First-principles data

* Al2AsSb (R3m), (11-20) surface, 8.5 Å film: DFT-PBEsol (remark: doubtful: it includes the strain energy of another functional's geometry) surface energy 0.64 J m⁻²
* CdSnAs2 (cadmium tin diarsenide) (R-3m), (11-20) face, 8.0 Å thick film: DFT (LDA) surface energy 0.67 J m⁻²
* alpha-disodium disulfide, (10-10) face, 11.0 Å thick film: DFT-PBE surface energy 0.48 J m⁻²
* orthorhombic-I HfO2 (Pbca), (001) surface, 15.1 Å film: SevenNet-0 (machine-learned potential) surface energy 1.49 J m⁻²
* NiFe (R-3m), (11-20) surface, 6.3 Å film: MACE-MPA-0 (machine-learned potential) surface energy 2.46 J m⁻²
* RhAl3 (P4/mmm), (110) face, 10.1 Å thick film: DFT-PBEsol (remark: doubtful: it includes the strain energy of another functional's geometry) surface energy 1.69 J m⁻²
* Li2PdO2 (Immm), (010) face, 7.6 Å thick film: SevenNet-l3i5 (machine-learned potential) surface energy 0.55 J m⁻²
* Co (cobalt metal) (Fm-3m), (001) face, 20.8 Å thick film: DFT-PBEsol surface energy 2.92 J m⁻² [experiment: Co (Fm-3m): mean surface energy 2.282 J/m² (high temperature, near melting point)]